Computed values

Within DFT (LDA), the (10-10) surface of Fe$_{5}$Sn (space group P-3m1, trigonal) (slab thickness = 7.1 Å) is found to have a density of electronic states g(E) within roughly 0.2 eV on either side of the Fermi level of 0.949 states/eV per atom, a spin polarization around the Fermi energy of -41.30 % and a max. atomic spin moment m$_{s}$ of 2.471 μB.
Within DFT (LDA), rutile VO$_{2}$ (space group P4$_{2}$/mnm, tetragonal) is found to have a density of electronic states g(E) within roughly 0.4 eV on either side of the Fermi level of 0.577 states/eV per atom, a spin polarization around the Fermi energy of 70.26 % and a max. atomic spin moment m$_{s}$ of 1.117 μB.
Within r2SCAN+SOC, the (10-10) surface of Mg$_{4}$Pt$_{2}$PdAu (space group R-3m, rhombohedral) (slab thickness = 5.2 Å) (remark: doubtful: it includes the strain energy of another functional's geometry) is found to have a surface energy γ of 1.35 J/m^2.
The (11-20) surface of RbLiRuF$_{6}$ (space group P312, trigonal) (slab thickness = 5.3 Å) was studied in hybrid DFT (HSE06) (remark: doubtful: the run may have ended in a false, metastable or unconverged electronic or spin state), where its max. atomic spin moment m$_{s}$ equals 1.102 μB.
The (100) surface of V$_{5}$Si (space group Cmmm, orthorhombic) (slab thickness = 6.1 Å) was studied in MVS, where its density of electronic states g(E) within roughly 0.2 eV on either side of the Fermi level equals 1.039 states/eV per atom.
The point defect $\mathrm{S_{Na}}$ (q = 0) in Na$_{2}$NbVS$_{4}$ (space group P-6m2, hexagonal) (simulation box of 32 atoms) was studied in DFT-PBEsol (remark: doubtful), where its net spin magnetization integrated over the cell equals 0.284 μB and its max. atomic spin moment m$_{s}$ equals 0.046 μB.
Within r2SCAN0, Cs2TiF4Cl2 (space group C2/m) is found to have a calculated maximum gap around the Fermi energy of 5.996 eV and a calculated gap between the highest occupied and lowest unoccupied levels of 5.996 eV.
Within TM, the point defect $\mathrm{v_{Ca}}$ (q = 0) (12-fold site) in Ca$_{3}$Ga$_{4}$Al$_{2}$ (space group C2/m, monoclinic) (simulation box of 27 atoms) is found to have a density of electronic states g(E) within roughly 0.4 eV on either side of the Fermi level of 0.382 states/eV per atom.